Simulation summary

## β-Si₃N₄(0001) surface terminated with 6.0 NH₂ and 6.0 NH per nm², band of the twist of NH2 bonded to Hf and Si (mixed with the rock of NH2 bonded to Hf and Si; the lower in wavenumber of 2 such; one mode per cell) at the reacting site before the step N-HfCl(NH2)2* + NH3 → N-Hf(NH2)3* + HCl (earlier: HfCl4 binds at N-H and loses Cl as HCl, then NH3 replaces the grafted group's Cl with NH2, releasing HCl (twice)), 1.5 nm² per periodic cell
r2SCAN+rVV10 results
remark: such values missed their lab check in r2SCAN+rVV10
wave number (harmonic): 940 cm-1
harmonic wavenumber with deuterium substituted for hydrogen: 745 cm-1

## fluorinated monoclinic HfO2(001), with 7.6 bridging F per nm², then modified (added HF: 0.9 per nm²), recoil ejection of HfF3 from the surface, kick along the outward normal to the group HfF3 as a whole with ligands that it shared with its neighbours, which has 4 Hf-O and 2 F-Hf bonds to the surface and whose Hf lies 1.74 Å below the highest atom, 1.06 nm² cell at 0 K, one trajectory after a recoil of 11.89 eV, the departing fragment being the kicked atoms with any ligands that hung on them, less any that have broken away
r2SCAN molecular dynamics results
remark: may be off, as the trajectory didn't conserve energy well
local magnetic moment of the ejected fragment (atomic spheres) at 17.8 fs: 0.00 Bohr magnetons
local magnetic moment of the ejected fragment (atomic spheres) at 35.8 fs: 0.00 Bohr magnetons
local magnetic moment of the ejected fragment (atomic spheres) at 56.8 fs: 0.00 Bohr magnetons
local magnetic moment of the ejected fragment (atomic spheres) at 82.3 fs: 0.00 Bohr magnetons
local magnetic moment of the ejected fragment (atomic spheres) at 113.8 fs: 0.00 Bohr magnetons
local magnetic moment of the ejected fragment (atomic spheres) at 157.3 fs: 0.00 Bohr magnetons

## OH-terminated α-cristobalite SiO₂(101) (4.9 single silanols/nm²), etch step (*O)2(*S)SiF + HF(g) + NH3(g) → (*O)(*S)SiF2 + *OH + NH3(g) (HF breaking the Si-O back bond, with NH3 as the proton's relay; S in place of one of the site's O neighbours), 1.63 nm² slab cell
r2SCAN+rVV10 results
remark: this method missed its lab check on barriers; a better way to the gas may need less; a higher saddle may lie on the way; the saddle covers only a later part of the step
overall activation barrier including product desorption (maximum energy increase from any state to a subsequent one): 1.74 eV

## Mg in place of Zn paired with Mg in place of Zn at the 180° domain wall on (21-30) in wurtzite ZnO, an IDB* with a kink every 2½ cells, whose step moves those kinks, charge 0, defect at (0.333, 0.667, 0) and (-0.667, -0.333, 0) of the non-polar parent's cell, one defect per 89 Å² of wall
r2SCAN+rVV10 results
remark: not checked against measurements
defect–domain-wall binding energy (positive = attractive): 0.032 eV
absolute energy difference between the two domains: 0.000 eV

## diffusion of the pair of substitutional Cu and a vacancy on Al sites along the Σ11 (113)[1-10] symmetric tilt grain boundary in L12 Al3Sc
RPBE results
remark: not checked against measurements
E_segr vs the same defect in bulk Al₃Sc (<0 = bound): 0.17 eV

## BN (F-43m), C on N's site next to C on N's site, charge +1, spin 1/2, about C2v symmetry, nucleus: N with 4 B at 1.54 to 1.57 Å, 2.43 Å from the atom with the most spin, mean of 2 alike
HSE06 results
¹⁴N HFC principal value A_ii (lowest in magnitude): 6.21 MHz
intermediate-magnitude principal value of the ¹⁴N hyperfine tensor: 6.81 MHz
largest-magnitude principal value of the ¹⁴N hyperfine tensor: 20.2 MHz
part of the ¹⁴N hyperfine constant a_iso due to core-electron spin polarization: -4.65 MHz

## amorphous SiBCN with 8 at.% H (Si₂₈B₂₄N₅₄C₈H₁₀ model), one Xe atom, at one cell's bottleneck, in a ring of 8 Si, 3 B and 11 N atoms, centred 1.71 Å from the nearest atom of the undisturbed glass, closest contact Xe to H 2.51 Å
rev-vdW-DF2 on r2SCAN+rVV10 geometries results
remark: not checked against measurements; the glass is a bond-switching model
percolation barrier for permeation through the glass, measured from the free gas: 3.34 eV

## initially bare α-Al2O3(0001), after replacing 7.3 O per nm² by S, reaction O(surface) + 1/2 S2(g) → S(surface) + 1/2 O2(g), 1.37 nm² slab cell
r2SCAN+rVV10 results
remark: not checked against measurements; a rebuilt layer, which a real surface needn't reach
mean reaction energy between zero coverage and this coverage: 2.36 eV